| formula | system | theory | remark | result |
|---|---|---|---|---|
| a-HfO<sub>2</sub> (6.7 OH/nm²) | reaction O-H* + Mo(NtBu)2(NMe2)2 → O-Mo(NtBu)(NHtBu)(NMe2)2* (Mo(NtBu)2(NMe2)2 = bis(tert-butylimido)bis(dimethylamido)molybdenum), 2.39 nm² cell, gas at 10 Pa | transition-state theory on HSE06-D3(BJ)//r2SCAN+rVV10 | r2SCAN+rVV10 missed its lab check on sticking probabilities; one patch of a glass that a learned potential made; with estimated vibrations | log10(k/s⁻¹) from the adsorbed state at 250 °C 8.8 |
| methylated amorphous SiO2 (a model of SiOCH), with 2.8 Si-CH3 and 1.4 OH per nm² | reaction [C4H9O3P]H* + Ru(EtCp)(dmpd) → [C4H9O3P]Ru(EtCp)* + Hdmpd (Ru(EtCp)(dmpd) = (2,4-dimethylpentadienyl)(ethylcyclopentadienyl)ruthenium) at a full inhibitor layer of butylphosphonic acid (bound by BuPO3H2 + OH* → PC4H10O3* + H2O; 0.7 per nm²), 1.45 nm² cell, gas at 10 Pa | transition-state theory on r2SCAN+rVV10 | not checked against measurements; from a constrained structure, not a true saddle; one patch of a glass that a learned potential made; the slab may have a lower form; the top may be a constrained point on the way into the layer; with estimated vibrations | log10(k/s⁻¹) from the adsorbed state at 250 °C -1.5; decadic logarithm of the reverse reaction rate constant, k in s⁻¹, at 250 °C 4.2; log10 of the reaction probability at 250 °C -13.2 |
| bare W(110) | reaction MoO2Cl2 → MoO2Cl* + Cl* at a full inhibitor layer of aniline (bound by aniline → C6H6N* + ½ H2; 2.7 per nm²), less one molecule per cell,, 1.48 nm² cell, gas at 10 Pa | transition-state theory on optB88-vdW//r2SCAN+rVV10 | not checked against measurements; with estimated vibrations | log10(k/s⁻¹) from the adsorbed state at 400 °C 9.7 |
| clean (111) facet of Cu | reaction HfCp2Me2 → HfC11H13* + CH3* (HfCp2Me2 = bis(cyclopentadienyl)dimethylhafnium) at a full inhibitor layer of acetic acid (bound by AcOH → C2H3O2* + ½ H2; 6.7 per nm²), less one molecule per cell,, 1.48 nm² cell, gas at 10 Pa | transition-state theory on rev-vdW-DF2//r2SCAN+rVV10 | not checked against measurements; an unconfirmed saddle; the inhibitors move aside, over an unknown barrier; with estimated vibrations | log10(k/s⁻¹) from the adsorbed state at 250 °C -6.4 |
| clean (0001) facet of Ru | reaction [C6H6N]* + CoCp2 → C5H5* + [C6H6N]Co(C5H5)* (CoCp2 = bis(cyclopentadienyl)cobalt) at a full inhibitor layer of aniline (bound by aniline → C6H6N* + ½ H2; 1.9 per nm²), 1.57 nm² cell, gas at 10 Pa | transition-state theory on optB88-vdW//r2SCAN+rVV10 | not checked against measurements; with estimated vibrations | log10(k/s⁻¹) from the adsorbed state at 250 °C 5.2 |
| amorphous Si3N4 with 4.3 NH2 and 4.3 NH per nm² | reaction N-H* + Hf(NMe2)4 → N-Hf(NMe2)3* + HNMe2 (Hf(NMe2)4 = tetrakis(dimethylamido)hafnium) at a full inhibitor layer of 1,2-ethanedithiol (bound by ethanedithiol + NH2* → C2H5S2* + NH3; 3.4 per nm²), 1.16 nm² cell, gas at 10 Pa | transition-state theory on HSE06-D3(BJ)//r2SCAN+rVV10 | not checked against measurements; an unconfirmed saddle; its edge-sharing tetrahedra may be unusually reactive; one patch of a glass that a learned potential made; the reference layer relaxed to a lower form; the slab has a lower form; with estimated vibrations | log10(k/s⁻¹) from the adsorbed state at 250 °C -11.6 |
| bare NiSi(010), in the setting Pnma, whose b is the shortest axis | reaction MoO2Cl2 → MoO2Cl* + Cl* at a full inhibitor layer of butanethiol (bound by BuSH → C4H9S* + H*; 4.4 per nm²), less one molecule per cell,, 1.13 nm² cell, gas at 10 Pa | transition-state theory on optB88-vdW//r2SCAN+rVV10 | not checked against measurements; from a constrained structure, not a true saddle; the reference layer relaxed to a lower form; the slab has a lower form; the top may be a constrained point on the way into the layer; with estimated vibrations | log10(k/s⁻¹) from the adsorbed state at 400 °C 10.1 |
| clean (110) facet of Mo | reaction [C8H17S]* + MoO2Cl2 → Cl* + [C8H17S]MoO2Cl at a full inhibitor layer of 1-octanethiol (bound by OctSH → C8H17S* + ½ H2; 5.9 per nm²), less one molecule per cell,, 1.54 nm² cell, gas at 10 Pa | transition-state theory on rev-vdW-DF2//r2SCAN+rVV10 | not checked against measurements; from a constrained structure, not a true saddle; the reference layer relaxed to a lower form; the top may be a constrained point on the way into the layer; with estimated vibrations | log10(k/s⁻¹) from the adsorbed state at 400 °C 6.3 |
| a-Al<sub>2</sub>O<sub>3</sub> (7.2 OH/nm²) | reaction C10H23Si* + H2 → C10H24Si + H* at a full inhibitor layer of (dimethylamino)dimethyl(octyl)silane (bound by SiMe2(nOct)(NMe2) + H* → SiC10H23* + C2H7N; 2.7 per nm²), 1.11 nm² cell, gas at 10 Pa | transition-state theory on ωB97M-V//r2SCAN+rVV10 | r2SCAN+rVV10 missed its lab check on layers' densities and losses; a lower path may exist; crowded by its periodic images; includes a surface proton's move; one patch of a glass that a learned potential made; other bonds change too; the slab has a lower form; with estimated vibrations | log10(k/s⁻¹) from the adsorbed state at 250 °C -12.9 |
| bare TiN(100) | reaction [C6H6N]* + Mo(MeCp)(CO)2(NO) → [C6H6N]Mo(MeCp)(CO)(NO)* + CO (Mo(MeCp)(CO)2(NO) = dicarbonyl(methylcyclopentadienyl)(nitrosyl)molybdenum) at a full inhibitor layer of aniline (bound by aniline → C6H6N* + ½ H2; 4.5 per nm²), 1.78 nm² cell, gas at 10 Pa | transition-state theory on optB88-vdW//r2SCAN+rVV10 | not checked against measurements; from a constrained structure, not a true saddle; its electronic state is in doubt; with estimated vibrations | log10(k/s⁻¹) from the adsorbed state at 250 °C -30.0 |